Calculated properties

When B1 silver bromide (-0.5% biaxial strain in the (111) plane) is calculated with PET-MAD-S 1.6+D3(BJ) (machine-learned potential), the lowest ω_opt(Γ) (< 0 if imaginary) is 84.69 cm⁻¹.